C-type Sc2O3, Al(i) defect / DD-RSH-CAM (remark: a lower state may be missing; the host's gap may be too wide; this method missed its lab check) / ε(3+/0) − Ev 5.67 eV / Ec − ε(3+/0) 1.60 eV / ε(0/-) − Ev 6.78 eV / Ec − ε(0/-) 0.49 eV
gas-phase dissociative electron attachment e⁻ + SiMe3(SMe) → SiMe3 + SMe⁻ / ωB97M-V//ωB97X-D3(BJ) (remark: not checked against measurements) / thermodynamic threshold energy at 0 K 2.12 eV
free-standing Hf0.5Zr0.5O2 slab (parent phase: non-polar orthorhombic Pbcn, orientation: (001), cation layers: 2), indices in the a, b, c = 5.0, 5.7, 5.2 Å setting, Hf/Zr alternating plane by plane, adsorbate-free / r2SCAN+rVV10 (remark: not checked against measurements; the film left that phase as it relaxed, and what it became depends on the search; rough) / E(triplet) − E(singlet) 4.9 eV
reaction Ru(chd)* → Ru* + chd* on Ru(0001), chd: 1,3-cyclohexadiene / RPBE//rev-vdW-DF2 / Ea from the adsorbed reactant 1.25 eV
gaseous SFCl, name: chlorofluorosulfur / ωB97M-V//ωB97X-D3(BJ) / adiabatic ionization potential 9.65 eV / adiabatic electron affinity (EA_a) 1.74 eV
C15 ZrNi2, structure optimized with r2SCAN / PBEsol + Boltzmann transport with a constant mean free path (remark: the same calculation in r2SCAN missed its lab check; the lattice has imaginary phonons at 295 K in one or more functionals; the mean Hall coefficient's sign depends on the scattering that is assumed) / normal Hall coefficient at 295 K (low field, negative for n-type conduction) -0.696 ×10⁻¹⁰ m³/C
gas-phase ion-pair formation e⁻ + Ge(OMe)2 → Ge(OMe)⁺ + OCH3⁻ + e⁻ / CCSD(T)//ωB97X-D3(BJ) (remark: not checked against measurements) / thermodynamic threshold energy at 0 K 8.96 eV
ZrCl (R-3m) / RPBE//rev-vdW-DF2 (remark: not checked against measurements; its phonons are doubtful) / Gf at 200 °C vs. solid Zr and Cl2 gas at 1 bar (harmonic) -0.992 eV/atom / Gf at 300 °C vs. solid Zr and Cl2 gas at 1 bar (harmonic) -0.947 eV/atom / Gf at 400 °C vs. solid Zr and Cl2 gas at 1 bar (harmonic) -0.903 eV/atom
bare W(110), reaction [S]* + Zr(NMe2)4 → NMe2* + [S]Zr(NMe2)3* (Zr(NMe2)4 = tetrakis(dimethylamido)zirconium) at a full inhibitor layer of butanethiol (bound by BuSH → C4H9* + S* + ½ H2; 2.7 per nm²), 1.48 nm² cell, gas at 10 Pa / transition-state theory on rev-vdW-DF2//r2SCAN+rVV10 (remark: not checked against measurements; from a constrained structure, not a true saddle; the product can fall back, so it assumes a further step that takes 1 s; with estimated vibrations) / common logarithm of the net per-site reaction rate in s⁻¹ at 150 °C, competition from other reactions ignored -17.8 / common logarithm of the net per-site reaction rate in s⁻¹ at 250 °C, competition from other reactions ignored -18.4 / common logarithm of the net per-site reaction rate in s⁻¹ at 350 °C, competition from other reactions ignored -18.7
2H-MoS2 (P6_3/mmc, #194), H(i)–H(i) center, 2H polytype, at the measured lattice, charge 0, Ci symmetry, local vibrational mode: the highest of 4, mainly a stretch of H-H / r2SCAN / single-mode anharmonic fundamental ν01 3804 cm⁻¹ / anharmonic first-overtone frequency 7289 cm⁻¹ / anharmonically corrected fundamental band position after exchange of both H for D 2755 cm⁻¹ / anharmonic H/D frequency ratio 1.381 / relative anharmonic shift from the harmonic wavenumber -7.3 %
InP (F-43m) with Sn on 6.25% of the In sites (1.2×10²¹ cm⁻³), periodic array of neutral dopants, at the undoped r2SCAN+rVV10 lattice, no spin-orbit coupling / LAK on r2SCAN geometries (remark: not checked against measurements; its carriers are neither clearly free nor bound) / energy shift upon doping of the lowest majority-spin level of the split conduction band minimum -0.270 eV / spectral weight of the lowest sublevel of the split conduction band edge (majority spin) 85 % / doping-induced shift of the second-lowest sublevel of the split conduction band edge (majority spin) 0.710 eV / spectral weight of the second-lowest level into which the conduction band edge splits (majority spin) 13 %
a-WO3 with 4.1 OH/nm² (W native oxide model), tetrakis(dimethylamido)hafnium adsorbed on a full inhibitor layer of bis(dimethylamino)dimethylsilane (bound by SiMe2(NMe2)2 + 2 H* → SiC4H13N* + C2H7N; 2.0 per nm²), 10 Pa gas pressure, 1.46 nm² cell / transition-state theory on HSE06-D3(BJ)//r2SCAN+rVV10 (remark: not checked against measurements; one patch of a glass that a learned potential made; other bonds change too; with estimated vibrations) / log10 θeq of the intact molecule at 250 °C, neglecting reactions -8.1